- monoclinic HfO2 (P21/c), P on O's site, on the O site with 4 Hf neighbours at a mean 2.20 Å, net spin 0 μB at charge +5 and 1 μB at charge +4, in a metastable form at charge +5: DD-r²SCAN (remark: it has rearranged away from the named sites; one charge is never the lowest (negative U); an unsure charge correction; one vibration describes it poorly; the host also self-traps holes; such barriers missed their lab check, and real ones can be far lower) classical barrier to hole trapping by the defect in charge state +4, from configuration-coordinate curves 0.09 eV, Marcus hole-capture barrier, q = +4 0.01 eV